DFT results

Q: What does DFT-r2SCAN give for Ac4LaN5 [#79]?
A: The ab-plane effective electron mass is 0.24 mₑ and the electron effective mass me* along the c direction is 1.4 mₑ.

Q: What does DFT-r2SCAN give for NbZnSr2O6 [#12]?
A: The atomic volume is 12.6 Å3/atom.